compound & symmetry & functional & permittivity at 633 nm (ε1) & permittivity at 633 nm (ε2) \\
\hline
V2WMn intermetallic & #123 & r2SCAN meta-GGA & 0.83 & 31 \\